Computed values

HISS gives a Ga–vacancy defect pair (GaSi–VGe) in zinc-blende Si₀.₅Ge₀.₅ (chemically ordered alloy, total spin moment of 0 μ_B in the +1 charge state and 1 μ_B in the 0 charge state) (remark: the same atoms are lower as another defect; this method missed its lab check) a transition level above valence band (+1/0) of 0.18 eV and a transition level below conduction band (+1/0) of 1.17 eV.
DD-r²SCAN gives C on N's site next to a vacancy of N in β-Si3N4 in P63/m (on the N site with 3 Si neighbours at a mean 1.74 Å and the N site with 3 Si neighbours at a mean 1.74 Å, net spin 1 μB at charge -1 and 0 μB at charge -2, in a metastable form at charge -1) (remark: the pair isn't bound at some charges) a transition level above valence band (-1/-2) of 4.24 eV and a transition level below conduction band (-1/-2) of 2.71 eV.
DFT-HSE06 predicts that a Bi atom occupying an Y lattice site (BiY) in rhombohedral YOF in R-3m (remark: spin-orbit coupling matters here, and is left out; a charge may not be stable; the host's gap may be too narrow) has a transition level above valence band (+1/0) of 1.29 eV and a transition level below conduction band (+1/0) of 5.35 eV.
DD-r²SCAN gives P on the In site (PIn) in zinc-blende InP in F-43m (net magnetization 0 μB (q = +2), 1 μB (q = +1)) a transition level above valence band (+2/+1) of 0.95 eV and a transition level below conduction band (+2/+1) of 0.53 eV.
DD-RSH-CAM predicts that Gd on Cd's site in Mg3CdTe4 in P-43m (an ordered alloy) (remark: spin-orbit coupling matters here, and is left out; a lower state may be missing; a charge may not be stable; this method missed its lab check; 4f levels left out) has a transition level above valence band (+1/0) of 3.13 eV, a transition level below conduction band (+1/0) of 0.23 eV, a transition level above valence band (0/-1) of 3.21 eV and a transition level below conduction band (0/-1) of 0.15 eV.
DFT-HSE06 predicts that a Li–F defect pair (Li_Zn–Fᵢ) in InGaZnO₄ in P2/m (cation-ordered cell, M = 4 μB at charge +2, M = 3 μB at charge +1) (remark: the same atoms are lower as another defect) has a transition level above valence band (+2/+1) of 0.10 eV and a transition level below conduction band (+2/+1) of 2.92 eV.
G0W0@r²SCAN + r²SCAN relaxation energies predicts that a Rh atom occupying a Nb lattice site (RhNb) in ferroelectric LiNbO₃ (remark: less sure for a partly filled d or f shell; the host's gap is unsure; not converged with the cell's size; not checked against measurements) has a transition level above valence band (-1/-2) of 2.56 eV.
DD-RSH-CAM gives a B atom occupying a N lattice site (BN) in ordered In₀.₁₂₅Al₀.₈₇₅N in Cm (ordered compound, not a random alloy, Wyckoff site 2a, 4 × Al at d_avg = 1.94 Å) (remark: an unsure finite-size correction) a transition level above valence band (+6/+4) of 0.87 eV and a transition level below conduction band (+6/+4) of 4.35 eV.
DD-r²SCAN gives a Ni atom occupying a Ti lattice site (NiTi) in anatase TiO₂ in I4₁/amd (net magnetization 1 μB (q = +1), 0 μB (q = 0)) (remark: the same atoms are lower as another defect; the host itself traps this carrier about as well) a transition level above valence band (+1/0) of 1.03 eV and a transition level below conduction band (+1/0) of 2.94 eV.
G0W0@r²SCAN + r²SCAN relaxation energies predicts that a Bi atom occupying a Ca lattice site (BiCa) in α-CaF₂ (remark: spin-orbit coupling matters here, and is left out; an unsure finite-size correction; the host's gap may be too narrow; not converged with the cell's size; not checked against measurements) has a transition level above valence band (-2/-3) of 9.49 eV.
DFT-r2SCAN predicts that a C–Mg defect pair (CO–MgHf) in ordered Hf₀.₅Zr₀.₅O₂ in Pc (ordered alloy, ground-state structure in each charge state) (remark: not checked against measurements) has a transition level above valence band (-1/-2) of 2.94 eV, a pressure coefficient of the transition level's height above the valence band (-1/-2) of 9 meV/GPa and a pressure coefficient of the transition level's depth below the conduction band (-1/-2) of 4 meV/GPa.
G0W0@r²SCAN + r²SCAN relaxation energies predicts that an interstitial Co atom (Coᵢ) in Pb₂ZrTiO₆ in R3m (remark: a lower state may be missing; less sure for a partly filled d or f shell; the carriers may be the host's own; a charge may not be stable; the host's gap is unsure; not converged with the cell's size; not checked against measurements) has a transition level above valence band (0/-1) of 3.56 eV.
DFT-HSE06 gives a Ge atom occupying a P lattice site (GeP) in ordered Ga₀.₂₅Al₀.₇₅P in P-43m (ordered alloy) (remark: not checked against measurements) a transition level above valence band (+1/0) of 0.24 eV, a transition level below conduction band (+1/0) of 2.07 eV, a transition level above valence band (0/-1) of 0.73 eV and a transition level below conduction band (0/-1) of 1.58 eV.
DFT-HSE06 predicts that C on O's site next to F on O's site in alpha-Al2O3 in R-3c (in its lowest form at each charge) (remark: the pair may not be bound; the spin is unsure; its two charges lie on unlike sites or axes; not checked against measurements) has a transition level above valence band (+2/+1) of 2.59 eV, a pressure coefficient of the transition level's height above the valence band (+2/+1) of -7 meV/GPa and a pressure coefficient of the transition level's depth below the conduction band (+2/+1) of 58 meV/GPa.
HSEsol gives a Cl–Zn defect pair (ClO–ZnGa) in β-Ga₂O₃ (ground-state structure at each charge state q) (remark: not checked against measurements) a transition level above valence band (+1/0) of 0.49 eV, a pressure coefficient of the transition level's height above the valence band (+1/0) of -14 meV/GPa and a pressure coefficient of the transition level's depth below the conduction band (+1/0) of 58 meV/GPa.
G0W0@r²SCAN + r²SCAN relaxation energies gives a Ce atom occupying a Ti lattice site (CeTi) in tetragonal perovskite PbTiO₃ (remark: a charge may not be stable; less sure for a partly filled d or f shell; the host's gap is unsure; not converged with the cell's size; not checked against measurements) a transition level above valence band (0/-1) of 2.82 eV.